{"compound": "K₂O₆TeW", "space_group": "P2₁3", "method": "hybrid DFT (HSE06)", "formation energy [eV per atom]": -1.78}
{"compound": "hexagonal osmium diboride", "method": "HSE06+D3", "formation energy [eV per atom]": -0.26}